r2SCAN+rVV10 run on CoCp(CO)2 adsorbed on bare β-Ga2O3(010), molecular adsorbate, areal density 0.73 nm⁻² (remark: not checked against measurements; the surface is metastable, as it has a lower form; a bond of the surface opens) finished: adsorption energy, negative when adsorption is favourable = -2.69 eV
ωB97M-V//ωB97X-D3(BJ) run on gas-phase dissociation Co(CO)(NO)(py)⁺ → Co(CO)(py) + NO⁺, py: pyridine (remark: not checked against measurements; spin-contaminated) finished: ΔE_diss(0 K) = 4.73 eV